Simulation summary

When AlN (P63mc) is measured, the band gap is 6.2 eV (2H, 300 K).
Task: estimate the GW (G₀W₀@PBE) result for wurtzite AlN (space group P63mc).
Answer: calculated energy band gap 5.5 eV

As measured, CuI (γ, cubic, F-43m) has a band gap of 3.12 eV (direct, at low temperature).
Task: estimate the DFT (LDA) result for cuprous iodide (space group P3m1, no. 156).
Answer: calculated energy band gap 1.4 eV

Task: estimate the DFT (r2SCAN) result for Ca3PCl3 (space group Pm-3m, no. 221).
Answer: calculated energy band gap 2.2 eV

Task: estimate the HSE06@PBE result for ordered In0.75Al0.25N (space group P-43m, no. 215).
Answer: calculated energy band gap 1.3 eV